compound	symmetry	method	remark	elastic-constant Debye temperature TD [K]
LiFeTi2O6	R3	r2SCAN	not the ground state	669.7
trigonal Pd2Cd5In	P3m1, #156	PET-OMat-S (machine-learned potential)	-	192.3
orthorhombic Ti2NbCo3	Imma, #74	PBEsol	-	443.6
monoclinic Ta2NbMo8	C2/m, #12	PBEsol	-	409.9
rhombohedral BaPtGa2	R-3m, #166	PBEsol	-	215.4
orthorhombic HfTi2N2	Immm, #71	PBEsol	-	593.6
monoclinic Hf2Ta2GaSi	C2, #5	PET-OMat-S (machine-learned potential)	-	336.5
tetragonal WRh2Cu	I4/mmm, #139	PBEsol	-	406.7
monoclinic Pd8AgGa2	C2/m, #12	PBEsol	-	287.4
monoclinic WMoNbC3	Pm, #6	r2SCAN	-	658.1
tetragonal AgCd2AlS4	I-42m, #121	LDA	-	244.3
rhombohedral Sc3AlTe6	R-3, #148	SevenNet-l3i5 (machine-learned potential)	-	205.6
monoclinic CoPd4Pt4	Cm, #8	PET-OMat-S (machine-learned potential)	-	268.4
tetragonal V2FeNiSn2	I-42d, #122	PBEsol	-	356.1
monoclinic Zr2TiPt2Ni	P21/m, #11	MACE-MPA-0 (machine-learned potential)	-	248.4
tetragonal CuZn2Al	I4/mmm, #139	PBEsol	-	222.5
monoclinic CaAlGeO4F	C2/c, #15	SevenNet-l3i5 (machine-learned potential)	-	568.7
BaLa2Co	R3m	r2SCAN	-	97.84
rhombohedral Be3ZnTe3S	R3m, #160	optPBE-vdW	-	326.5
InAsP2Se6	P21	MACE-MPA-0 (machine-learned potential)	doubtful: it relaxed to a cell whose proportions differ from the given one's by over 8%	103.1
Ca2Mn2P2N	C2/m	PBEsol	-	497.1
rhombohedral ordered Mg0.5Zn0.5TiO3	R3, #146	PET-MAD-S 1.6+D3(BJ) (machine-learned potential)	-	644.4
orthorhombic SrZn3	Pmmn, #59	PBEsol	-	251.9
Ti2VFe	P4/mmm	r2SCAN	-	489.2